PET-OMAD-S (machine-learned potential) run on tetragonal Y₂HfGa₂ [P4/mbm, no. 127] finished: C44 = 53.11 GPa, polycrystalline Poisson's ratio ν (Hill average) = 0.271, longitudinal acoustic velocity (polycrystalline average) = 4.107 km s⁻¹, S-wave velocity of the polycrystalline material = 2.301 km s⁻¹, elastic Debye temperature θD = 269.8 K
MACE-MPA-0 (machine-learned potential) run on tetragonal Zr₂Ti₄CrN₇ [I4/mmm, no. 139] (remark: not the ground state) finished: C44 = 79.97 GPa, polycrystalline Poisson's ratio ν (Hill average) = 0.296
DFT (LDA) run on tetragonal SnS₂ [P4₂/nmc, no. 137] finished: C44 = 16.04 GPa, polycrystalline Poisson's ratio ν (Hill average) = 0.298
PET-OMat-S (machine-learned potential) run on hexagonal Zr₆BSb₂ [P6̄2m, no. 189] finished: C44 = 77.10 GPa, maximum zone-centre phonon frequency ω_max of the modelled cell = 479.8 cm^-1, polycrystalline Poisson's ratio ν (Hill average) = 0.265, longitudinal acoustic velocity (polycrystalline average) = 5.294 km s⁻¹, S-wave velocity of the polycrystalline material = 2.992 km s⁻¹, elastic Debye temperature θD = 360.8 K